First-principles data

r2SCAN+SOC run on tetragonal BiAu₅Mg in P4/mmm, Li dopant on an Au site (12-fold site), substituted fraction x = 1/20 (remark: doubtful: it includes the strain energy of another functional's geometry) finished: energy of substitution = -0.79 eV
r2SCAN+rVV10 run on orthorhombic HfCaBr₆ in Pmma finished: theoretical electronic band gap = 1.43 eV